Calculated properties

Crystal  Case  Functional  Remark  Result
a-Si3N4 with an areal density of 4.3 per nm² for NH2 and 4.3 per nm² for NH  reaction [C2H4S2]H* + MoO2Cl2 → [C2H4S2]MoO2Cl* + HCl at a full inhibitor layer of 1,2-ethanedithiol (bound by ethanedithiol + NH2* → C2H5S2* + NH3; 3.4 per nm²), surface cell area 1.16 nm², p = 10 Pa  transition-state theory on HSE06-D3(BJ)//r2SCAN+rVV10  not checked against measurements; its edge-sharing tetrahedra may be unusually reactive; one patch of a glass that a learned potential made; the reference layer relaxed to a lower form; the slab has a lower form; with estimated vibrations  base-10 logarithm of the per-site net rate in s⁻¹ at 250 °C, assuming no competing reactions -2.5; base-10 logarithm of the per-site net rate in s⁻¹ at 400 °C, assuming no competing reactions -2.1; base-10 logarithm of the per-site net rate in s⁻¹ at 550 °C, assuming no competing reactions -1.8
amorphous SiO2 with 4.1×10¹⁴ OH/cm²  reaction [C7H17NO2Si]H* + Ru(EtCp)2 → [C7H17NO2Si]Ru(EtCp)* + EtCpH (Ru(EtCp)2 = bis(ethylcyclopentadienyl)ruthenium) at a full inhibitor layer of (3-aminopropyl)triethoxysilane (bound by APTES + H* → SiC7H18NO2* + C2H6O; 1.4 per nm²), surface cell area 1.45 nm², p = 10 Pa  transition-state theory on rev-vdW-DF2//r2SCAN+rVV10  not checked against measurements; an unconfirmed saddle; one patch of a glass that a learned potential made; the separated products may be too high; the slab has a lower form; with estimated vibrations  base-10 logarithm of the per-site net rate in s⁻¹ at 150 °C, assuming no competing reactions -27.4; base-10 logarithm of the per-site net rate in s⁻¹ at 250 °C, assuming no competing reactions -21.9; base-10 logarithm of the per-site net rate in s⁻¹ at 350 °C, assuming no competing reactions -18.2